Task: estimate the HSE06 result for an As(Se) center (site 1 of 3) in HfSnSSe3 (#156) (substituted fraction x = 1/12).
Answer: calculated electronic gap between occupied and empty levels 0.000 eV

Task: estimate the PBEsol result for a neutral S(i) center in CuGaSTe (#160) (28-atom supercell).
Answer: calculated electronic gap between occupied and empty levels 0.138 eV

Q: What does HSE06 give for In3As2Sb (#1) (remark: doubtful: the step to a band edge, which was taken from another method's bands, may not hold here)?
A: The calculated electronic gap between occupied and empty levels is 0.063 eV.

Task: estimate the HSE06 result for a neutral V(O) center (site 2 of 2) in CoBi2SnO6 (#146) (30-atom supercell).
Answer: calculated electronic gap between occupied and empty levels 1.706 eV, total spin moment per cell 9 μB and maximum local spin moment 2.719 μB

Q: What does LDA (VWN) give for laitakarite (Bi4Se3) (R-3m) (under +0.8% of biaxial strain in the (0001) plane)?
A: The calculated electronic gap between occupied and empty levels is 0.000 eV.

Task: estimate the PBE result for a Sn(Sb) center (next to 4 Al) in Al4B2As3Sb3 (#156) (substituted fraction x = 1/9).
Answer: calculated electronic gap between occupied and empty levels 0.000 eV

Q: What does HSE06 give for a neutral V(N) center (site 8 of 8) in SnGe3Si2N8 (#6) (28-atom supercell)?
A: The calculated electronic gap between occupied and empty levels is 0.000 eV.

Q: What does r²SCAN give for an Al(Sn) center (next to 3 Ge and 1 Sn) in Sn2SiGe3 (#156) (substituted fraction x = 1/12)?
A: The calculated electronic gap between occupied and empty levels is 0.000 eV.

Q: What does HSE06 give for In2Ga3As3Sb2 (#1)?
A: The calculated electronic gap between occupied and empty levels is 0.025 eV.

Task: estimate the PBE+D3(BJ) result for a neutral V(Se) center (site 2 of 4) in TiSnSe4 (#156) (24-atom supercell).
Answer: calculated electronic gap between occupied and empty levels 0.000 eV

Task: estimate the HSEsol result for an In(Si) center (site 3 of 3) in SnSiGe2 (#156) (substituted fraction x = 1/9) (remark: doubtful: the step to a band edge, which was taken from another method's bands, may not hold here).
Answer: calculated electronic gap between occupied and empty levels 0.000 eV

Task: estimate the PBE+D3(BJ) result for a Sn(Ga) center (site 2 of 3) in TlGa3Ge4Te4 (#1) (substituted fraction x = 1/6).
Answer: calculated electronic gap between occupied and empty levels 0.000 eV

Q: What does PBE give for a neutral P(Zn) center in LiZnP (#216) (24-atom supercell)?
A: The calculated electronic gap between occupied and empty levels is 0.000 eV.

Q: What does HSE06 give for a Ce(La) center in hexagonal La2O3 (substituted fraction x = 1/12)?
A: The calculated electronic gap between occupied and empty levels is 2.769 eV, the total spin moment per cell is 1 μB and the maximum local spin moment is 0.967 μB.

Q: What does PBE+D3(BJ) give for InGaSeTe (P-6m2)?
A: The calculated electronic gap between occupied and empty levels is 0.000 eV.

Task: estimate the LDA result for a Ge(As) center (site 2 of 3) in In3Ga2AlAs6 (#115) (substituted fraction x = 1/12).
Answer: calculated electronic gap between occupied and empty levels 0.000 eV

Q: What does PBE+D4 give for a neutral Hg-on-Bi antisite in K2Hg2BiSb (P-6m2) (24-atom cell) (remark: doubtful)?
A: The calculated electronic gap between occupied and empty levels is 0.000 eV.

Q: What does LAK give for a Pb(Li) center in NaLiSb2Se4 (#8) (substituted fraction x = 1/4)?
A: The calculated electronic gap between occupied and empty levels is 0.000 eV.

Task: estimate the LDA result for MgSn2SSe2 (#164).
Answer: calculated electronic gap between occupied and empty levels 0.058 eV

Task: estimate the PBE result for a Cl(S) center (site 2 of 6) in Mg2Pb3SnS6 (#156) (substituted fraction x = 1/18).
Answer: calculated electronic gap between occupied and empty levels 0.000 eV

Q: What does rev-vdW-DF2 give for a neutral Hg(Se) center (next to 4 Hg) in Cd3Hg2S3Se2 (#160) (40-atom supercell) (remark: doubtful)?
A: The calculated electronic gap between occupied and empty levels is 0.053 eV.

Task: estimate the r²SCAN result for a Cd(Ga) center (site 1 of 8) in In2Ga8As5Sb5 (#1) (substituted fraction x = 1/16).
Answer: calculated electronic gap between occupied and empty levels 0.000 eV

Q: What does B3LYP give for a Bi(Te) center (site 1 of 3) in WMoSTe3 (#164) (substituted fraction x = 1/18)?
A: The calculated electronic gap between occupied and empty levels is 0.000 eV.

Q: What does LDA give for an Al(Zn) center (site 2 of 3) in CdZn3O4 (#160) (substituted fraction x = 1/12)?
A: The calculated electronic gap between occupied and empty levels is 0.000 eV.